* monoclinic USm2Cs2Se6 (C2/m): r2SCAN+rVV10 shortest U–Se distance 2.85 angstrom, shortest Sm–Se distance 2.93 angstrom, shortest Cs–Se distance 3.60 angstrom
* monoclinic C14H8Cl4K2O5 (C2/c): r2SCAN+rVV10 shortest H–O distance 0.99 angstrom, shortest H–C distance 1.08 angstrom, shortest C–O distance 1.26 angstrom, distance between nearest carbon atoms 1.38 angstrom, shortest C–Cl distance 1.73 angstrom, shortest K–O distance 2.71 angstrom
* monoclinic ThLi2Te3 (C2/m): r2SCAN+rVV10 shortest Li–Te distance 3.02 angstrom, shortest Th–Te distance 3.12 angstrom
* GeH3SCl3 (Cm): r2SCAN+rVV10 shortest H–S distance 1.36 angstrom, shortest H–Cl distance 2.13 angstrom, shortest Ge–Cl distance 2.34 angstrom
* tetragonal MnCrYbP2 (I-4m2): DFT (r2SCAN) shortest Cr–P distance 2.38 angstrom, shortest Mn–P distance 2.38 angstrom, shortest Yb–P distance 3.06 angstrom
* orthorhombic Ga4NiMnSc2 (Amm2): DFT (r2SCAN) distance between nearest gallium atoms 2.46 angstrom, shortest Ni–Ga distance 2.47 angstrom, shortest Mn–Ga distance 2.52 angstrom, shortest Sc–Ni distance 2.77 angstrom, shortest Sc–Mn distance 2.79 angstrom
* triclinic Co2MgCsBr8 (P-1): r2SCAN+U+rVV10 shortest Co–Br distance 2.37 angstrom, shortest Mg–Br distance 2.66 angstrom, shortest Cs–Br distance 3.77 angstrom
* CaPd4Ag2 (I4/mmm): DFT (r2SCAN) distance between nearest silver atoms 2.67 angstrom, distance between nearest palladium atoms 2.72 angstrom, shortest Ca–Pd distance 2.90 angstrom
* tetragonal CeLaS2F2 (P4mm): DFT (r2SCAN) shortest Ce–F distance 2.57 angstrom, shortest La–F distance 2.57 angstrom, shortest Ce–S distance 2.91 angstrom, shortest La–S distance 2.95 angstrom
* orthorhombic ScCuSrSeS2 (Cmcm): DFT (r2SCAN) shortest Cu–S distance 2.28 angstrom, shortest Cu–Se distance 2.43 angstrom, shortest Sc–S distance 2.64 angstrom, shortest Sr–Se distance 3.06 angstrom
* tetragonal PaRb2I2Br4 (I4/mmm): r2SCAN+rVV10 shortest Pa–Br distance 2.78 angstrom, shortest Pa–I distance 3.04 angstrom, shortest Rb–I distance 3.89 angstrom
* orthorhombic GaPdZr2 (Amm2): DFT (r2SCAN) shortest Pd–Ga distance 2.67 angstrom, shortest Zr–Ga distance 2.82 angstrom